DFT results

We ran WC on a 2D sheet of ZrSnS4 and found that its conduction band minimum below the vacuum level is 6.36 eV.
When a 2D sheet of WPCl is calculated with r2SCAN meta-GGA (remark: doubtful), the conduction band minimum below the vacuum level is 5.57 eV.
We ran optB86b-vdW on a 2D sheet of MoWTe4 and found that its conduction band minimum below the vacuum level is 3.84 eV.
We ran vdW-DF-C09 on a 2D sheet of GeS (same cell size and shape as GeSe) and found that its conduction band minimum below the vacuum level is 3.60 eV.
When a 2D sheet of Sb2SeTe2 (biaxial in-plane strain ε = +1.5%) is calculated with r2SCAN meta-GGA (remark: doubtful), the conduction band minimum below the vacuum level is 4.77 eV.
We ran GGA-PBE on a sheet of PtSe2 and found that its conduction band minimum below the vacuum level is 4.38 eV.
When a 2D sheet of BiTeI is calculated with r2SCAN meta-GGA (remark: doubtful), the conduction band minimum below the vacuum level is 4.02 eV.
When a 2D sheet of SnGeS2 (same cell size and shape as SnGeSe2) is calculated with RPBE (remark: doubtful), the conduction band minimum below the vacuum level is 3.49 eV.
When a 2D sheet of As (uniaxial strain of +1% in the sheet plane, transverse to the shortest primitive vector) is calculated with GGA-PBEsol, the conduction band minimum below the vacuum level is 3.86 eV.
We ran MS2 on a 2D sheet of MoSe2 (biaxial in-plane strain ε = +1.5%) and found that its conduction band minimum below the vacuum level is 4.18 eV.
We ran HSE06 hybrid DFT on a sheet of HfZrN2Br2 (+6% uniaxial strain in its plane, at right angles to a shortest lattice vector) and found that its conduction band minimum below the vacuum level is 4.16 eV.
When a 2D sheet of Mo2SSe3 (biaxial in-plane strain ε = +1.5%) is calculated with PBE+rVV10L (remark: doubtful), the conduction band minimum below the vacuum level is 3.92 eV.
We ran HSE06 hybrid DFT on a 2D sheet of Bi2OSe2 and found that its conduction band minimum below the vacuum level is 4.16 eV.
When a 2D sheet of InSbSTe2 (same cell size and shape as BiSbSTe2) is calculated with HSE03 (remark: doubtful), the conduction band minimum below the vacuum level is 5.11 eV.
When a 2D sheet of PbSe (uniaxial strain of -0.5% in the sheet plane, transverse to the shortest primitive vector) is calculated with GGA-PBEsol, the conduction band minimum below the vacuum level is 3.31 eV.
When a 2D sheet of In4Te2SeS (uniaxial Δa/a0 = +0.75%, with a the shortest lattice vector) is calculated with DFT-LDA (remark: doubtful), the conduction band minimum below the vacuum level is 4.68 eV.